Calculated properties

formula & symmetry & method & Sommerfeld coefficient γ [mJ/(mol K²)] \\
\hline
AuPb & P63/mmc & PBEsol with the coupling to phonons & 2.46 \\
LiBe2P2 & P-3m1 & PBEsol with the coupling to phonons & 6.00 \\
SrZn2Al2 & I4/mmm & PBEsol with the coupling to phonons & 5.76 \\
YIr2Al & R-3m & PBEsol with the coupling to phonons & 6.79 \\